Simulation summary

- Fe3CoPt2Ni2 [Pmmm], Cu substituting for Fe (next to 4 Fe, 4 Ni and 4 Pt), 1 in 12: PBEsol energy of substitution 0.15 eV
- In6P5As (100) surface [C2], t_film = 12.5 Å: HSE06 theoretical E_g 1.63 eV
- TaTi3Si4 [Cmc2_1]: HSE12s+SOC cell volume per atom 14.6 Å³/atom
- Hf5Si4 [P-31m], neutral Si vacancy (8-fold site), 54-atom simulation cell: r²SCAN mean density of states in a window of roughly ±0.4 eV centred on E_F 0.434 states/eV per atom
- CaZn2GaAl (100) surface [I-4m2], t_film = 6.1 Å: HSE06 (remark: doubtful: it includes the strain energy of another functional's geometry) specific surface energy 1.02 J/m^2
- BaBiBO4 [C2/m], (110) surface, 9.5 Å film: HSE06 theoretical E_g 3.82 eV
- LiFeW2O8 [C2/c], neutral W vacancy, 48 atoms per supercell, pure elements as reference: PBEsol (remark: not the ground state) formation energy 10.72 eV
- Y3Pt2Cd4 [C2/m]: PBEsol mean density of states in a window of roughly ±0.4 eV centred on E_F 0.451 states/eV per atom